Simulation summary

DFT (LDA) gives TaWCSi in R3m a density of states within about 0.2 eV of the Fermi level of 0.735 states/eV per atom and a mean Fermi velocity of 4.130 10⁵ m/s.
DFT-r2SCAN gives the Nb-Cu compound NbCu in P-6m2 a density of states within about 0.2 eV of the Fermi level of 0.762 states/eV per atom and a mean Fermi velocity of 5.288 10⁵ m/s.
PBE+D3(BJ) predicts that romarchite (tin(II) oxide) (-3.6% (001) biaxial strain) has a density of states within about 0.2 eV of the Fermi level of 0.077 states/eV per atom and a mean in-plane stress, positive in tension of -6.837 GPa.
DFT-PBE gives YScV2O6 (yttrium scandium vanadium oxide) in P-3m1 (spin-restricted) a density of states within about 0.2 eV of the Fermi level of 0.920 states/eV per atom and an energy relative to the ferromagnetic start of 316.9 meV per V atom.
DFT-PBE predicts that ScTi3N4 (scandium titanium nitride) in Pm-3m (+2% (001) biaxial strain) has a density of states within about 0.2 eV of the Fermi level of 0.404 states/eV per atom, an energy relative to the unstrained cell of 14.08 meV/atom and a mean in-plane stress, positive in tension of 10.73 GPa.
rev-vdW-DF2 gives the Ni-Au-Sn-Bi compound NiAuSn6Bi2 in C2 (-2.25% (010) biaxial strain) a density of states within about 0.2 eV of the Fermi level of 0.437 states/eV per atom.
rSCAN gives L12 NbZn3 a density of states within about 0.2 eV of the Fermi level of 0.342 states/eV per atom and a mean Fermi velocity of 5.553 10⁵ m/s.
DFT (LDA) predicts that Mn2Ag3Ni3 in P-4m2 (remark: doubtful) has a density of states within about 0.2 eV of the Fermi level of 0.254 states/eV per atom and a spin polarisation near the Fermi level of 43.58 %.
DFT-PBE gives the Ru-Pt-Ni compound Ru4PtNi3 in P4/mmm (lattice parameters set to Fe4PtNi3 values) a density of states within about 0.2 eV of the Fermi level of 1.260 states/eV per atom.
DFT-r2SCAN predicts that Ba2BiTaO6 in P4/mmm has a density of states within about 0.2 eV of the Fermi level of 0.100 states/eV per atom.
DFT-PBE gives Ta2Si3C5 in I-4m2 (-0.8% biaxial strain in the (001) plane) a density of states within about 0.2 eV of the Fermi level of 0.422 states/eV per atom.
LAK predicts that the W-Mo-Ag-Al compound WMoAgAl5 in P4/mmm (+3.6% (100) biaxial strain) has a density of states within about 0.2 eV of the Fermi level of 0.146 states/eV per atom.